Computed values

Q: What does DFT (PBE) give for Ag₄AlGa₃Se₄Te₄ (C2) (remark: doubtful: it includes the strain energy of another functional's geometry)?
A: The mixing enthalpy with respect to I212121 AgAlSeTe and I212121 AgGaSeTe is 0.733 meV per atom.